PBEsol run on hexagonal close-packed platinum finished: ρ_calc = 21.40 g cm⁻³, average nearest-neighbor distance = 2.725 Å, a-axis lattice constant = 2.725 Å, length of lattice vector c = 4.709 Å, shortest Pt nearest-neighbor distance = 2.725 Å [experimental value: Pt (Fm-3m): density 21.45 g/cm³ (pure)]
r2SCAN run on NbVN in P4/nmm, tetragonal finished: ρ_calc = 7.508 g cm⁻³, average nearest-neighbor distance = 2.096 Å, a-axis lattice constant = 3.071 Å, length of lattice vector c = 7.406 Å, average distance from the V site to the atoms in its nearest-neighbour shell = 2.051 Å
HSE06+D3 run on V2Se3SH2 in Cm finished: ρ_calc = 5.355 g cm⁻³, average nearest-neighbor distance = 2.132 Å, a-axis lattice constant = 11.00 Å, unit-cell parameter b = 6.350 Å, length of lattice vector c = 7.552 Å, angle between the a and c axes of the conventional cell = 118.7 deg
HSE06 run on Li2MgCl4 in Cmmm, orthorhombic finished: ρ_calc = 2.171 g cm⁻³, average nearest-neighbor distance = 2.513 Å, a-axis lattice constant = 7.311 Å, unit-cell parameter b = 10.38 Å, length of lattice vector c = 3.629 Å, average distance from the Cl site to the atoms in its nearest-neighbour shell = 2.553 Å
PBEsol run on LiAgSnN2 in P-4m2, tetragonal finished: ρ_calc = 6.310 g cm⁻³, average nearest-neighbor distance = 2.158 Å, a-axis lattice constant = 3.693 Å, length of lattice vector c = 5.046 Å, mean Sn-site bond distance (CN = 4) = 2.098 Å
HSE06 run on SrZnSi2O6 in R-3 finished: ρ_calc = 4.206 g cm⁻³, average nearest-neighbor distance = 1.873 Å, a-axis lattice constant = 4.827 Å, length of lattice vector c = 17.91 Å, mean Si-site bond distance (CN = 3) = 1.770 Å
r2SCAN run on BaSrCdLaTe4 in Imma, orthorhombic, ordered Imma structure with 100% unlike-atom pairs finished: ρ_calc = 5.694 g cm⁻³, average nearest-neighbor distance = 3.220 Å, a-axis lattice constant = 9.261 Å, unit-cell parameter b = 13.30 Å, length of lattice vector c = 9.346 Å
PBEsol run on Ge5SnS5Se in P3m1, trigonal, -4.5% (10-10) biaxial strain (remark: doubtful: the cells may differ in a second way, such as a distortion that only some of them made, so their differences needn't come from the stated change) finished: ρ_calc = 5.043 g cm⁻³, average nearest-neighbor distance = 2.530 Å, minimum first-shell distance around Sn = 2.694 Å, longest Sn–neighbour distance in the first coordination sphere = 2.843 Å, strain component in the direction normal to (10-10) = 6.420 %
r2SCAN run on NbMoB in Cmcm, orthorhombic finished: ρ_calc = 8.584 g cm⁻³, average nearest-neighbor distance = 2.263 Å, a-axis lattice constant = 3.255 Å, unit-cell parameter b = 14.97 Å, length of lattice vector c = 3.171 Å, mean Nb-site bond distance (CN = 6) = 2.412 Å
PBEsol run on CoMn7B4 in Amm2, orthorhombic (remark: doubtful) finished: ρ_calc = 7.903 g cm⁻³, average nearest-neighbor distance = 2.091 Å, a-axis lattice constant = 7.036 Å, unit-cell parameter b = 4.093 Å, length of lattice vector c = 7.103 Å, mean Mn-site bond distance (CN = 15) = 2.444 Å
r2SCAN run on ordered CuBa0.5Sr0.25Ca0.25Bi in C2/m, monoclinic finished: ρ_calc = 7.258 g cm⁻³, average nearest-neighbor distance = 2.944 Å, a-axis lattice constant = 19.90 Å, unit-cell parameter b = 4.656 Å, length of lattice vector c = 8.059 Å, angle between the a and c axes of the conventional cell = 113.9 deg
r2SCAN run on LuCu6N8 in Fm-3m, cubic finished: ρ_calc = 5.874 g cm⁻³, average nearest-neighbor distance = 1.915 Å, a-axis lattice constant = 9.109 Å, mean N-site bond distance (CN = 3) = 1.886 Å